According to r²SCAN, CeRuB2 (space group Pnma) has a magnetic moment per atom of 0.00 μB/atom.
According to r2SCAN+rVV10, CdPd2Te3 (space group P-3m1) has a magnetic moment per atom of 0.00 μB/atom.
According to PBE, Pd6Ga2Ge (space group P-62m) has a magnetic moment per atom of 0.00 μB/atom.
According to r2SCAN+rVV10, BrCl (space group P-1) has a magnetic moment per atom of 0.00 μB/atom.
At the r²SCAN level, Sc2Ni3Si5 (space group Ibam) shows a magnetic moment per atom of 0.00 μB/atom.
According to r²SCAN, CaCu2In (space group R-3m) has a magnetic moment per atom of 0.00 μB/atom.
According to r2SCAN+U, vanadomalayaite (CaVSiO5) (remark: the magnetic order is undecided) has a magnetic moment per atom of 0.00 μB/atom.
At the r2SCAN+U level, Mn2OF2 (space group P-1) shows a magnetic moment per atom of 0.00 μB/atom.